At the HSE06 hybrid DFT level, Si hopping along O-Si⁴⁺-NH(for O) at a rough Si(001)/SiO2 interface (around 32: Si-O-Si 163° and 128°) at +3.9% strain with charge +2 shows a form. energy (ref. atom in c-Si and same-charge host) of 2.90 eV, an energy change ΔE of the diffusion jump of -1.20 eV and an E$_m$ of 0 eV.

At the PET-MAD (a learned potential) level, O hopping along Si⁰-Si³⁺-O at a Si(110)/SiO2 interface, model H (entry 52: Si-Si 2.31 Å, Si-O-Si 146°) at +1.0% strain with charge +1 shows a form. energy (ref. atom in c-Si and same-charge host) of -1.32 eV and an energy change ΔE of the diffusion jump of 5.31 eV.